Simulation summary

## Zr2B (I4/m), (100) surface
the study of adsorption in HSE06+D4 (starting from r2SCAN's structures) results
adsorption energy ΔE_O calculated with HSE06+D4: -3.48 eV